Calculated properties

amorphous InGaZnO4, O atom (of a hydroxyl; neighbours Ga at 1.91 Å (which has 5 O), In at 2.27 Å (6 O), In at 2.57 Å (6 O); H at 0.982 Å; 0.98 Å from the defect) at interstitial H (charge +1; as a hydroxyl; nearest metals Ga at 2.4 Å, In at 2.5 Å, In at 2.7 Å, In at 2.9 Å and In at 3.0 Å); r2SCAN ΔSCF (remark: a learned potential made the glass; without the cell's charged background, about 0.2 eV higher per unit of positive charge); core-electron binding energy shift ΔCEBE of O 1s from the O mean in the defect-free film: 1.69 eV
bare, unpassivated (001) surface of the monoclinic polymorph of HfO<sub>2</sub>, O atom (in OH; bonded to H, and to 2 Hf of the surface) of reacted acetic acid (split into C2H3O (on Hf and O) and OH (on Hf)), coverage 0.95 × 10¹⁴ cm⁻²; PBEsol ΔSCF on r2SCAN+rVV10 geometries (remark: not checked against measurements; the surface is metastable, as it has a lower form; other products may be lower); XPS chemical shift of O 1s vs. O bonded to H and C in the free AcOH molecule: -2.95 eV
amorphous ZrO<sub>2</sub>/amorphous Al<sub>2</sub>O<sub>3</sub> heterostructure, O atom (bonded to 3 Al at 1.76 to 1.83 Å; 2.4 Å from the defect's centre; 3.8 Å into the amorphous Al2O3 from the interface) at an O vacancy (charge +2; 3.1 Å into the amorphous Al2O3 from the interface) in a stack; PBEsol ΔSCF on HSE06 geometries (remark: atoms' shifts narrowly missed their lab check; one small model of the interface; includes a wider rearrangement of the stack; atoms move off their sites; the defect has rebonded away from its first site; includes this model's interface dipole); O 1s BE shift (reference: mean peak position inside the amorphous ZrO<sub>2</sub>, defect absent): 1.84 eV; initial-state contribution to the O 1s core-level shift relative to the mean line position inside defect-free amorphous ZrO<sub>2</sub>: 0.46 eV; O 1s binding energy shift arising from final-state effects, relative to the average line inside the amorphous ZrO<sub>2</sub> in the absence of the defect: 1.38 eV
magnesium oxide MgO (space group Fm-3m), nitrogen–vacancy defect pair (N<sub>O</sub>–V<sub>O</sub>), charge -1, atom: O with 6 Mg at 2.06 to 2.15 Å, 3.0 Å from the defect; PBEsol ΔSCF on r2SCAN geometries (remark: such values missed their lab check); O 1s binding energy shift with respect to the pristine bulk: -0.61 eV
low quartz (SiO<sub>2</sub>), hydrogen–oxygen defect pair (H<sub>i</sub>–O<sub>i</sub>), charge +1, atom: O with 1 O at 1.46 Å and 2 Si at 1.75 to 1.76 Å, bonded to the defect's own O; HSE06 ΔSCF on r2SCAN geometries (remark: such values missed their lab check); O 1s binding energy shift with respect to the pristine bulk: 4.25 eV
amorphous In-Ga-Zn oxide (In:Ga:Zn = 2:1:1), O atom (neighbours Zn at 1.99 Å (which has 4 O), Zn at 2.02 Å (5 O), Zn at 2.06 Å (4 O), In at 2.22 Å (6 O)), defect-free, quenched sample 6; LAK ΔSCF on r2SCAN geometries (remark: not checked against measurements; a learned potential made the glass); core-electron binding energy shift ΔCEBE of O 1s from the O mean in the defect-free film: -0.04 eV
amorphous HfO<sub>2</sub>/amorphous SiO<sub>2</sub> heterostructure, O atom (bonded to 1 Si at 1.62 Å and 2 Hf at 2.13 to 2.32 Å; 2.4 Å from the defect's centre; 1.0 Å into the amorphous HfO2 from the interface) at an O vacancy (charge 0; 2.7 Å into the amorphous HfO2 from the interface) in a stack; r2SCAN ΔSCF on HSE06 geometries (remark: atoms' shifts narrowly missed their lab check; one small model of the interface); O 1s binding energy shift with respect to the same atom without the defect: -0.06 eV
amorphous mixed oxide of indium, gallium and zinc in the atomic proportions 5:1:6, O atom (neighbours Ga at 1.91 Å (which has 3 O), Zn at 1.96 Å (4 O), Zn at 2.02 Å (4 O), Zn at 2.05 Å (4 O); 2.48 Å from the defect) at an O vacancy (charge 0; the missing O was bonded to 1 In, 1 Ga and 2 Zn; nearest metals Ga at 1.5 Å, In at 2.0 Å, Zn at 2.1 Å, Zn at 2.8 Å and Zn at 2.9 Å); LAK ΔSCF on r2SCAN geometries (remark: not checked against measurements; a learned potential made the glass); core-electron binding energy shift ΔCEBE of O 1s from the O mean in the defect-free film: 0.46 eV
Al<sub>2</sub>O<sub>3</sub>/GaN(0001) stack, O atom (bonded to 2 Al at 1.81 to 1.90 Å and 1 Ga at 1.87 Å; 2.7 Å from the defect's centre; 0.8 Å into the amorphous Al2O3 from the interface at the Ga face (0001) of GaN) at an O vacancy (charge 0; 0.8 Å into the amorphous Al2O3 from the interface at the Ga face (0001) of GaN) in a stack; HSE06 ΔSCF (remark: atoms' shifts narrowly missed their lab check; one small model of the interface; the glass has partly ordered); O 1s binding energy shift with respect to the same atom without the defect: 0.12 eV
amorphous In-Zn oxide (In:Zn = 2:1), O atom (neighbours Zn at 1.93 Å (which has 4 O), Zn at 2.03 Å (4 O), Zn at 2.05 Å (4 O), In at 2.22 Å (6 O)), defect-free, quenched sample 1; r2SCAN ΔSCF (remark: not checked against measurements; a learned potential made the glass); core-electron binding energy shift ΔCEBE of O 1s from the O mean in the defect-free film: 0.03 eV
clean (111) facet of bixbyite-structured In<sub>2</sub>O<sub>3</sub>, O atom (in C2H3O2; bonded to C, and to In of the surface; one of 2 alike) of reacted acetic acid (split into C2H3O2 (on In) and H (on O)), coverage 0.56 × 10¹⁴ cm⁻²; r2SCAN ΔSCF on r2SCAN+rVV10 geometries (remark: not checked against measurements; other products may be lower); chemical shift ΔE<sub>b</sub> of the oxygen 1s binding energy relative to oxygen bonded to carbon in AcOH vapour: -1.13 eV; O 1s CLS in the initial-state approximation, relative to O bonded to C in isolated AcOH molecules: 0.90 eV; screening term in ΔE<sub>B</sub>(O 1s) relative to C-bound O in AcOH(g): -2.03 eV
amorphous Al<sub>2</sub>O<sub>3</sub>/amorphous InGaZn<sub>4</sub>O<sub>7</sub> heterostructure, O atom (bonded to 1 Al at 1.84 Å, 1 Zn at 2.04 Å and 2 In at 2.23 to 2.49 Å; 3.9 Å from the defect's centre; 0.2 Å into the amorphous InGaZn4O7 from the interface) at an O vacancy with added 2 F (charge 0; 0.9 Å into the amorphous Al2O3 from the interface) in a stack; HSE06 ΔSCF (remark: atoms' shifts narrowly missed their lab check; one small model of the interface); O 1s BE shift (reference: mean peak position inside the amorphous InGaZn<sub>4</sub>O<sub>7</sub>, defect absent): 0.38 eV
amorphous In-Ga-Zn oxide (In:Ga:Zn = 1:3:2), O atom (of a hydroxyl; neighbours Zn at 2.03 Å (which has 5 O), In at 2.11 Å (6 O), Zn at 2.23 Å (6 O); H at 0.967 Å; 0.97 Å from the defect) at interstitial H (charge +1; as a hydroxyl; nearest metals Zn at 2.4 Å, In at 2.4 Å, Zn at 2.5 Å, Zn at 2.7 Å and Zn at 2.7 Å); HSE06 ΔSCF on r2SCAN geometries (remark: a learned potential made the glass; without the cell's charged background, about 0.2 eV higher per unit of positive charge); core-electron binding energy shift ΔCEBE of O 1s from the O mean in the defect-free film: 1.42 eV
Si(100)-(2×1) with one OH and one H coadsorbed on each dimer in a non-alternating arrangement along the row, O atom (in C7H6O; bonded to C, and to Si of the surface) of reacted benzaldehyde (inserted into a surface Si-Si bond), coverage 0.85 × 10¹⁴ cm⁻²; HSE06 ΔSCF on r2SCAN+rVV10 geometries (remark: not checked against measurements; other products may be lower); core-level O 1s binding-energy shift (relative to O bonded to C in gaseous benzaldehyde): -1.28 eV
amorphous SiO<sub>2</sub>/amorphous InGaZnO<sub>4</sub> heterostructure, O atom (bonded to 1 Si at 1.59 Å and 1 In at 2.00 Å with an angle of 144°; 2.6 Å from the defect's centre; 1.1 Å into the amorphous SiO2 from the interface) at an O vacancy (charge +2; 1.3 Å into the amorphous InGaZnO4 from the interface) in a stack; r2SCAN ΔSCF on HSE06 geometries (remark: atoms' shifts narrowly missed their lab check; one small model of the interface; includes a wider rearrangement of the stack; atoms move off their sites; not converged with the cell's size); O 1s binding energy shift with respect to the same atom without the defect: 0.89 eV
amorphous HfO<sub>2</sub>/amorphous Al<sub>2</sub>O<sub>3</sub> heterostructure, O atom (bonded to 1 H at 1.00 Å and 3 Hf at 2.14 to 2.34 Å; bonded to the added H; 4.2 Å into the amorphous HfO2 from the interface) at interstitial H (charge +1; 4.7 Å into the amorphous HfO2 from the interface) in a stack; HSE06 ΔSCF (remark: atoms' shifts narrowly missed their lab check; one small model of the interface); O 1s BE shift (reference: mean peak position inside the amorphous HfO<sub>2</sub>, defect absent): 1.47 eV